DFT results

## Pd3VTi4 (space group P4/mmm)
GGA-PBEsol results
c33: 187.3 GPa
c44: 84.51 GPa
Voigt-Reuss-Hill Poisson ratio ν_VRH: 0.385
v_L (polycrystal): 5.344 km/s
isotropic aggregate V_S: 2.313 km/s
Θ_D (elastic): 315.6 K

## GaInPt5 (space group P4/mmm)
GGA-PBEsol results
c33: 243.7 GPa
c44: 79.11 GPa
Voigt-Reuss-Hill Poisson ratio ν_VRH: 0.360
v_L (polycrystal): 4.144 km/s
isotropic aggregate V_S: 1.939 km/s
Θ_D (elastic): 257.1 K